DFT results

compound, symmetry, case, functional, result
Cd₃ZnS₂Se₂, "Pm, no. 6", biaxially strained by +2.4% in the (001) plane, SevenNet-0 (machine-learned potential), strain energy per atom 7.444 meV/atom; average of the two in-plane principal stresses (tension taken as positive) 1.871 GPa
Zr₂PtNiSn₂, "R3m, no. 160", under uniaxial strain of -1.5% in the [11̄00] direction, PET-MAD-S 1.6 (machine-learned potential), "strain energy per atom 2.103 meV/atom; uniaxial stress (+ tensile, − compressive) -2.265 GPa"
LaBiAl₂O₆, "R32, no. 155", "+2% biaxial strain parallel to (0001), zero out-of-plane strain", MACE-MPA-0 (machine-learned potential), strain energy per atom 12.18 meV/atom; average of the two in-plane principal stresses (tension taken as positive) 8.346 GPa
GaSe, -, "atomically thin sheet, uniaxial strain εyy = +3%, y in-plane and ⊥ shortest lattice vector", DFT-PBE, "strain energy per atom 5.594 meV/atom; σ2D (uniaxial, tensile positive) 1.867 N/m"